Computed values

Calculations on Fe_{i} in 4H-silicon carbide (4H polytype, charge +1, spin 3/2, about C3v symmetry, nucleus: Si with 4 C at 1.88 to 1.90 Å, 3.87 Å from the atom with the most spin, mean of 3 alike) with r2SCAN on HSE06 geometries (remark: the isotropic part lacks core polarization) yield a ²⁹Si isotropic hyperfine coupling constant of -6.48 MHz and an anisotropic part b of the silicon-29 hyperfine interaction (where A∥ = a + 2b) of -0.61 MHz.
With r2SCAN on HSE06 geometries, we obtain for Sn_{Si} in β-silicon nitride (charge -1, spin 1/2, about Cs symmetry, nucleus: Si with 4 N at 1.71 to 1.73 Å, 5.88 Å from the atom with the most spin, mean of 2 alike) (remark: this charge is never the stable one; the isotropic part lacks core polarization) a ²⁹Si isotropic hyperfine coupling constant of -7.97 MHz and an anisotropic part b of the silicon-29 hyperfine interaction (where A∥ = a + 2b) of -0.34 MHz.
With PBEsol on HSE06 geometries, we obtain for a nearest-neighbor C_{O}–Sn_{Si} pair in alpha-quartz silicon dioxide (P3221, #154) (charge +1, spin 1/2, about C1 symmetry, nucleus: Si with 4 O at 1.60 to 1.68 Å, 2.87 Å from the atom with the most spin) (remark: this charge is never the stable one; the isotropic part lacks core polarization) a ²⁹Si isotropic hyperfine coupling constant of -21.3 MHz and an anisotropic part b of the silicon-29 hyperfine interaction (where A∥ = a + 2b) of -2.42 MHz.
Calculations on C on Si's site next to interstitial C in diamond cubic Si (Fd-3m) (charge 0, spin 1, about D2d symmetry, nucleus: Si with 4 Si at 2.34 to 2.36 Å, 3.95 Å from the atom with the most spin, mean of 4 alike) with HSE06 (remark: the isotropic part lacks core polarization) yield a ²⁹Si isotropic hyperfine coupling constant of 1.37 MHz and an anisotropic part b of the silicon-29 hyperfine interaction (where A∥ = a + 2b) of -0.16 MHz.
With HSE06, we obtain for C on N's site next to a vacancy of O in Si2N2O (Cmc21) (charge 0, spin 1/2, about C1 symmetry, nucleus: Si with 1 O at 1.63 Å, 2 N at 1.72 Å and 1 C at 1.82 Å, 1.82 Å from the atom with the most spin) (remark: the isotropic part lacks core polarization) a ²⁹Si isotropic hyperfine coupling constant of 36.5 MHz and an anisotropic part b of the silicon-29 hyperfine interaction (where A∥ = a + 2b) of 0.88 MHz.
Calculations on a nearest-neighbor V_{Si}–H_{i} pair in zinc-blende Si0.5Ge0.5 (F-43m, #216) (an ordered alloy, charge 0, spin 1/2, about Cs symmetry, nucleus: Si with 4 Ge at 2.39 to 2.42 Å, 5.96 Å from the atom with the most spin, mean of 2 alike) with HSE06 (remark: the isotropic part lacks core polarization) yield a ²⁹Si isotropic hyperfine coupling constant of -16.7 MHz and an anisotropic part b of the silicon-29 hyperfine interaction (where A∥ = a + 2b) of -3.67 MHz.